DFT results

Within HSE06, a Cd2ZnTe3(010) slab in Cc (13.5 Å thick film) is found to have a mean distance to the nearest neighbour of 2.694 Å, a distance between the film's outermost nuclei of 11.91 Å and a shortest distance between two atoms of 2.602 Å.

A neutral Pt-on-Sn antisite (next to 4 S and 2 Se) in SnPtS3Se in C2/m (48-atom cell) was studied in evGW0@r2SCAN, where its theoretical widest gap near the Fermi level equals 1.737 eV and its theoretical gap between filled and empty levels equals 1.737 eV.

Within r2SCAN, the neutral V_Mg defect (site 1 of 2) in Mg3Ga in R-3m (32-atom supercell) is found to have a mean outward shift of the defect site's first shell of neighbours of -0.070 Å and a largest shift of a host atom of 0.383 Å.

Within PET-OMAD-S (machine-learned potential), MgCd5S2Se4 in Cm is found to have a shear modulus (Hill average) of 15.09 GPa, a Young's modulus (Hill average) of 41.31 GPa, a highest zone-centre vibration of the computed cell of 312.1 cm⁻¹, a Poisson's ratio (Hill average) of 0.369, a longitudinal speed of sound in a polycrystal of 3.802 km/s and a transverse speed of sound in a polycrystal of 1.732 km/s.

A slab cut parallel to the (11-20) plane of NiF3 (ca. 10 Å thick, outermost fluorine exchanged for bromine) was studied in HSE03, where its largest spin moment on one atom equals 1.713 μB.

A neutral Cr vacancy (13-fold site) in Cr5Ir in P4/mmm (24-atom cell) was studied in PBEsol, where its mean outward shift of the defect site's first shell of neighbours equals -0.049 Å and its largest shift of a host atom equals 0.160 Å.

The Fe_In defect (site 2 of 2) in InSb-IV in Cmcm (1 in every 12 substituted) was studied in PBEsol (remark: doubtful), where its substitution energy equals 1.59 eV.

Within HSE06, the B_Si defect (site 2 of 3) in Sn3Si5Ge8 in I-4 (1 in every 10 substituted) (remark: doubtful: it includes the strain energy of another functional's geometry) is found to have a substitution energy of 1.29 eV.

Cu substituting for Zn in Mg5ZnGa2 in P63/mmc (1 in 6) was studied in HSE06, where its density of states within about 0.4 eV of the Fermi level equals 0.239 states/eV per atom.

InAl3Ga2Se5S in Cm was studied in LDA (remark: doubtful: it includes the strain energy of another functional's geometry), where its energy of formation equals -0.65 eV per atom.

Within r2SCAN, As substituting for Se in Cd2GeSe4 in I-4 (1 in 20) is found to have a net spin moment of the cell of 1 μB and a largest spin moment on one atom of 0.395 μB.

Within MACE-MPA-0 (machine-learned potential), the Mn_Ge defect in beta-Ge3N4 in P63/m (1 in every 18 substituted) is found to have a substitution energy of 0.98 eV.

Within r2SCAN, Ta3NbNi12 in Immm is found to have a mean distance from Nb to its 12 nearest neighbours of 2.574 Å.

Within CAM-B3LYP, the Co_Te defect in InSiTe3 in P-31m (1 in every 18 substituted) is found to have a theoretical widest gap near the Fermi level of 3.048 eV, a theoretical gap between filled and empty levels of 3.048 eV, a net spin moment of the cell of 1 μB and a largest spin moment on one atom of 1.825 μB.

Mg2SnZnO4 in Pm was studied in HSE06, where its theoretical widest gap near the Fermi level equals 2.147 eV and its theoretical gap between filled and empty levels equals 2.147 eV.

Within PBEsol, the Cd_Ga defect (site 2 of 3) in Ca2PtPd3Ga4 in C222 (1 in every 12 substituted) is found to have a substitution energy of 0.59 eV.

Within r2SCAN+rVV10, Y2ScAg in P4/mmm is found to have a density of states within about 0.2 eV of the Fermi level of 1.466 states/eV per atom and a mean Fermi velocity of 2.335 10⁵ m/s.

Within r2SCAN+rVV10, the Fe_Si defect (site 1 of 2) in keatite (SiO2) (1 in every 12 substituted) (remark: doubtful: it relaxed to a cell whose proportions differ from the given one's by over 8%) is found to have a net spin moment of the cell of 4 μB and a largest spin moment on one atom of 2.969 μB.

Within HSE06, the (11-20) surface of LaNiO6I in P312 (7.8 Å film) is found to have a net moment of 0.07 μB per atom.

Within WC, HgZn4Te5 in I-4m2 is found to have a mean electron mass of 0.06 electron masses.

Within r2SCAN, Li2S in Pnma is found to have a lattice constant a of 6.291 Å, a lattice constant b of 3.802 Å and a lattice constant c of 7.223 Å.

Within MGGAC, an In2Te(0001) slab in P-3m1 (22.1 Å thick film) is found to have a work function of 3.95 eV.

The neutral V_Ti defect in TiMnO4 in P21/c (36-atom supercell) was studied in r2SCAN+rVV10, where its net spin moment of the cell equals 4 μB and its largest spin moment on one atom equals 2.497 μB.

The neutral Sc_Cu defect in ScTiCu4Al2 in P4/mmm (32 atoms per supercell, pure elements as reference) was studied in MACE-MPA-0 (machine-learned potential), where its defect formation energy equals 1.45 eV.

MnPtS4 in P2/m was studied in rev-vdW-DF2 (remark: doubtful: it relaxed to a cell whose proportions differ from the given one's by over 8%), where its volume equals 17.8 Å³ per atom.

Sc2TiAs3 in I4/mmm was studied in PBEsol (remark: without LO-TO splitting), where its top optical phonon equals 285 cm⁻¹.

Within HISS+SOC, the (11-20) surface of InGaP2 in R-3m (9.9 Å film) is found to have an electron affinity of 3.96 eV.

The (110) surface of RbScO2 in I-42d (8.4 Å film) was studied in r2SCAN+D3(BJ), where its electron affinity equals 1.24 eV.

Within HSE06+D3(BJ), the Te_S defect (site 2 of 2) in SiS2 in P21/c (1 in every 24 substituted) is found to have a theoretical widest gap near the Fermi level of 3.272 eV and a theoretical gap between filled and empty levels of 3.272 eV.

LuSc5Se4S4 in P-1 was studied in r2SCAN, where its theoretical band gap equals 0.00 eV.

CrRu2Be in Fm-3m was studied in r2SCAN, where its density of states within about 0.4 eV of the Fermi level equals 0.557 states/eV per atom.

L12 MnPt3 in Pm-3m was studied in HSE12, where its density of states within about 0.4 eV of the Fermi level equals 0.373 states/eV per atom and its largest spin moment on one atom equals 4.375 μB. Measurements on MnPt3 (Pm-3m) find an ordered moment of 3.6 μB (Cu3Au type, for Mn, 77 K, atomically ordered).